Computed values

When a Ru atom (in C8H10O2Ru; bonded to 6 C, and to O and 2 Mo of the surface) of reacted tricarbonyl(2,3-dimethylbutadiene)ruthenium (split into C8H10O2Ru (on Mo and O) and CO (on Mo)) on Mo(110), with half a layer of O in threefold hollows (2×1) (coverage 0.89 per nm²) is calculated with r2SCAN+rVV10 (remark: other products may be lower), the shortest bond length Ru-C is 1.86 Å, the longest bond length Ru-C is 2.39 Å, the bond length Ru-O (to the surface) is 2.16 Å, the shortest bond length Ru-Mo (to the surface) is 2.66 Å, the longest bond length Ru-Mo (to the surface) is 3.16 Å and the height above the adsorbate-free surface's top heavy atom is 1.4 Å.

When a Ru atom (bonded to 8 C) of gaseous dicarbonyl(cyclopentadienyl)(ethyl)ruthenium (RuCpEt(CO)2) (isolated molecule) is calculated with r2SCAN+rVV10, the shortest bond length Ru-C is 1.85 Å and the longest bond length Ru-C is 2.30 Å.

When a Ru atom (in C10H9Ru; bonded to 10 C) of the adsorbed product of the step RuCp2 → C10H9Ru* + H* (RuCp2 dissociates at a C-H bond of a ring) on pristine ruthenium (0001) substrate (areal coverage of 0.99 per square nanometer) is calculated with r2SCAN+rVV10 (remark: the product may have lower forms), the shortest bond length Ru-C is 2.16 Å, the longest bond length Ru-C is 2.20 Å and the height above the adsorbate-free surface's top heavy atom is 3.8 Å.